Computed values

optB88-vdW//r²SCAN+rVV10 gives the reaction Ru(PhEt)(Et-chd·H)* + H2 → Ru(Et-chd·H)(H2)* + PhEt on a-SiO<sub>2</sub> substrate with 4.1 OH per nm² after the Ru(PhEt)(Et-chd) precursor has reacted with a surface O-H group to give bound O-Ru(PhEt)(Et-chd·H) (1.45 nm² cell) (remark: not checked against measurements; a lower path may exist; from a constrained structure, not a true saddle; one patch of a glass that a learned potential made; the precursor's own reaction is doubtful; the slab has a lower form) an energy barrier with respect to the adsorbed state of 1.99 eV and an apparent barrier (transition state vs. separated reactants) of 1.88 eV. rev-vdW-DF2//r²SCAN+rVV10 gives the reaction Cl* + H* → HCl(g) (recombinative desorption) at the two atoms of one dimer (Si-Cl and Si-H) on otherwise H-terminated Si(001)-2×1 with −1.5% in-plane strain (2.29 nm² cell) (remark: r2SCAN+rVV10 missed its lab check on barriers; the saddle may be that of another motion) a forward activation energy of 2.56 eV, an E<sub>a</sub>,rev (from adsorbed products) of 0.02 eV and an overall activation energy, largest rise from any state to a later one, with desorption included of 2.81 eV. r²SCAN+rVV10 predicts that the reaction H2O(g) → OH* + H* (dissociative adsorption) at the two atoms of one dimer (bare Ge and bare Ge) on clean Si(001)-2×1 (2.36 nm² cell) (remark: this method missed its lab check on barriers; the adsorbed state is at another site) has an activation energy with respect to the adsorbed reactant of 1.04 eV. r²SCAN+rVV10 predicts that the reaction N-H* + N-SiHCl2* → (N)2SiHCl* + HCl (later ligand exchange; following N-H* + SiHCl3 → N-SiHCl2* + HCl; the grafted Si is bonded to one NH of the surface) on β-Si<sub>3</sub>N<sub>4</sub>(0001) bearing 6.0 NH<sub>2</sub> groups and 6.0 NH groups per nm² (1.50 nm² cell) (remark: this method missed its lab check on barriers; a higher saddle may lie on the way; the saddle covers only a later part of the step) has a forward activation energy of 1.27 eV, an E<sub>a</sub>,rev (from adsorbed products) of 0.31 eV and an overall activation energy, largest rise from any state to a later one, with desorption included of 1.88 eV.